First-principles data

- copper (Cu) (Fm-3m, no. 225), cobalt impurity atom on the (111) facet, fcc-site adsorption of Co on the 12.4 Å wide terraces of unreconstructed (557), A steps ({100} microfacets), 1 adatom per 7.6 Å of step: LDA on rescaled PBEsol geometries magnetic moment of Co 1.8 μB
- metallic rhodium (Rh) (Fm-3m, no. 225), cobalt impurity atom on the (111) facet, substitutional Co in the Rh edge row of a close-packed step (type B, triangular microfacet), Co–Co spacing 8.0 Å along the step, unreconstructed vicinal (332) with 12.3 Å terraces: LDA on rescaled PBEsol geometries magnetic moment of Co 1.6 μB